DFT results

OH on the unpassivated (111) face of bixbyite-phase Y₂O₃, molecular adsorption, coverage 0.52 nm⁻²
functional: r2SCAN+rVV10
shortest interfacial O-Y bond, adsorbate O to substrate Y: 2.42 Å
largest change in O-H bond length on adsorption: -0.012 Å